| formula | symmetry | system | method | remark | result |
|---|---|---|---|---|---|
| clean GaN(101̄0) | - | C atom (bonded to O, and to N and Ga of the surface) of intact adsorbed CO, 1.01 nm⁻² coverage | PBEsol ΔSCF on r2SCAN+rVV10 geometries | its lab check passed, but had no case like this | C 1s BE (vs. E_vac of the adsorbate-free surface, one-point calibration to experiment) 291.57 eV |
| Ti3SiC2 | P63/mmc | Zn on Si's site | PBEsol on r2SCAN geometries | not checked against measurements | solution energy of Zn relative to bulk Zn and bulk Si 0.93 eV |